{"formula": "rhombohedral Pb4S2SeTe", "sg": "R-3m, rhombohedral", "xc": "PBEsol", "formation energy [eV per atom]": -0.50}
{"formula": "rhombohedral AlTa2C", "sg": "R3m, rhombohedral", "xc": "HSE06", "remark": "doubtful: it includes the strain energy of another functional's geometry", "formation energy [eV per atom]": -0.65}
{"formula": "CsNa2TaSe2S2", "sg": "Fmm2", "xc": "MACE-MPA-0 (machine-learned potential)", "formation energy [eV per atom]": -1.15}
{"formula": "orthorhombic Al2BAs3", "sg": "Imm2, orthorhombic", "xc": "LDA", "remark": "doubtful: it includes the strain energy of another functional's geometry", "formation energy [eV per atom]": -0.21}